Calculated properties

compound	symmetry	case	functional	remark	result
Ti₅Si₃ (pentatitanium trisilicide)	P6₃/mcm	Ag_Si defect	RPBE on r²SCAN geometries	not checked against measurements	defect formation energy of dissolved Ag, chemical potentials fixed by bulk Ag and bulk Si 2.84 eV
a-In–Ga–Zn–O with cation ratio In:Ga:Zn = 4:1:1	-	O atom (bonded to 2 In, 1 Ga and 1 Zn at 1.90 to 2.32 Å), defect-free, quenched sample 3	HSE06 on r²SCAN geometries	such values missed their lab check; a learned potential made the glass	C_Q(¹⁷O) -3.06 MHz